Simulation summary

| compound | case | theory | remark | -1/-2 CTL referenced to the 4H-SiC VBM [eV] |
|---|---|---|---|---|
| Si vacancy with added 2 H near the interface of SiO2 on the polar faces of 4H-SiC | 4H-SiC(0001) Si-face/SiO2, interface no. 1, 0.7 Å on the semiconductor side | HISS | one site in one model; the same calculation in HSE06 missed its lab check | 2.32 |